DFT results

* Al(CH3)3F adsorbed on Ru(0001): rev-vdW-DF2 (remark: this method missed its lab check; a bond is so stretched that an adsorbate may be little more than its pieces; a pose with a barely broken bond is lower; some starts fell apart, so it may be short-lived) formation energy (against Al(s), CH4(g), HF(g) and H2(g)) -1.70 eV
* CH2 adsorbed on Mo(111): optB88-vdW//rev-vdW-DF2 (remark: the same calculation in rev-vdW-DF2 missed its lab check) formation energy (against CH4(g) and H2(g)) 0.51 eV
* interstitial oxygen in amorphous InGaZnO₄ quenched at 270 K/ps, at a site where it rests at charge 0 as a peroxide ion, with O bonded to Ga at 2.10 Å, In at 2.19 Å, Ga at 2.28 Å, and O bonded to In at 2.22 Å, In at 2.24 Å, Fermi level at the conduction band minimum, against ½O2: HSE06 (relaxed in HSE06) (remark: a learned potential made the glass; not checked against measurements, and a related check on crystals missed; one site in one model) formation energy (charge 0) 0.99 eV